First-principles data

Within GGA-PBEsol, wurtzite GaN with Gd on 33.3% of the cation sites ((0001) film at +2% biaxial strain, one quasi-random Ga32Gd16N48 cell, uniform polarization reversal through the layered hexagonal structure) (remark: not checked against measurements) is found to have a polarization reversal barrier of 259.1 meV per formula unit and an energy of the polarization-reversed state with respect to the starting state, for a fixed dopant arrangement of -0.1 meV per formula unit.
The removal of one surface atom as NF3(g) on F-covered cubic TaN(100) at a coverage of 20.8 F atoms/nm², starting from the clean surface (0.77 nm² cell) was studied in r²SCAN+rVV10 (remark: not checked against measurements; a rebuilt layer, which a real surface needn't reach; an upper bound; r2SCAN+rVV10's magnetism here may be an artefact; the slab may be too thin; the starting surface has a lower form), where its ΔE_removal at the most favorable site found, with any ligands drawn from the surface equals 15.48 eV.